[r2SCAN] β-BeH2O2: number of electrons in occupied 2p states per O atom = 5.0, O 2p-band center vs. VBM (occupied states) = -2.60 eV, number of electrons in occupied 1s states per H atom = 0.4, H 1s-band center vs. VBM (occupied states) = -5.22 eV
[r2SCAN] Y3Ge6N11 (P4bm): number of electrons in occupied 2p states per N atom = 4.3, N 2p-band center vs. VBM (occupied states) = -2.53 eV